First-principles data

Formula & Space group & System & Method & Remark & Result \\
\hline
ZrTiAg & - & (100) surface slab, thickness ~9 Å, Cu replacing the outermost Ag atoms & r2SCAN & - & D(E) averaged from about 0.2 eV below to about 0.2 eV above E_F 0.870 states/eV per atom; spin polarization P close to the Fermi level 9.27 %; largest single-site spin moment (m_max) 1.437 μ_B \\
orthorhombic BaPd3Ge & Imma, No. 74 & substitutional As on the Ge site, 1-in-6 replacement & r2SCAN & - & substitution energy E_sub -0.4 eV \\
trigonal TiSn3S8 & P3m1, No. 156 & substitutional N on the S site (site 6 of 8), 1-in-24 replacement & HSE06+D3(BJ) & - & calculated largest energy gap near the Fermi level 1.405 eV; calculated occupied-unoccupied gap 1.405 eV; net spin magnetic moment per cell 1 μ_B; largest single-site spin moment (m_max) 0.595 μ_B \\
Ti2Nb2In & C2/m & (110) surface, 12.7 Å film & PBEsol & - & γ_surf 2.1 J/m^2 \\
AgGeSiP3 & Cm & - & PBEsol & - & calculated E_gap 0.0 eV \\
hexagonal CaRu6P4 & P-6m2, No. 187 & neutral P vacancy (6-fold site), supercell size: 33 atoms & LDA & - & D(E) averaged from about 0.4 eV below to about 0.4 eV above E_F 0.755 states/eV per atom \\
tetragonal ordered Cd0.5Zn0.5Te & P-4m2, No. 115 & - & HSE06 & - & calculated largest energy gap near the Fermi level 1.741 eV; calculated occupied-unoccupied gap 1.741 eV \\
monoclinic Ti2TaW2Mo4 (001) surface & C2/m, No. 12 & 13.4 Å thick & r2SCAN & - & mean nearest-neighbour distance 2.672 Å; geometric slab thickness excluding atomic radii 11.17 Å; smallest interatomic separation 2.597 Å \\
Ga4N2AsSb & P-4m2 & - & r2SCAN & doubtful & D(E) averaged from about 0.4 eV below to about 0.4 eV above E_F 0.173 states/eV per atom \\
monoclinic Ca3Ni2Ga3 & P21/m, No. 11 & substitutional Hf on the Ca site (9-fold site), 1-in-12 replacement & r2SCAN & - & D(E) averaged from about 0.4 eV below to about 0.4 eV above E_F 0.607 states/eV per atom \\
Ta4Au & - & (001) surface slab, ~11 Å thick ({110} of the parent cubic lattice), outermost Ta replaced by V & PBEsol & - & calculated E_gap 0.0 eV \\
tetragonal Hf5MnRh4 (101) surface & P4/mmm, No. 123 & 9.4 Å thick & HSE06 & - & work function Φ 3.7 eV \\